## monoclinic CsKReS4 in P21/m
r2SCAN+rVV10 results
electrons per atom (filled shells, S 3p): 4.6
band centre from the Fermi level (filled shells, S 3p): -3.52 eV

## tetragonal ordered Ta2.5Nb0.5Mn2 in P4/mmm
DFT (r2SCAN) results
electrons per atom (filled shells, Ta 5d): 4.0
band centre from the Fermi level (filled shells, Ta 5d): -2.69 eV
electrons per atom (filled shells, Nb 4d): 4.3
band centre from the Fermi level (filled shells, Nb 4d): -2.11 eV
electrons per atom (filled shells, Mn 3d): 6.0
band centre from the Fermi level (filled shells, Mn 3d): -1.93 eV

## orthorhombic Sr2Pd3As5 in Ibam
DFT (r2SCAN) results
states at the Fermi level: 0.43 per eV per atom

## monoclinic Li4GdUO6 in C2
r2SCAN+U results
magnetic moment: 0.00 μB/atom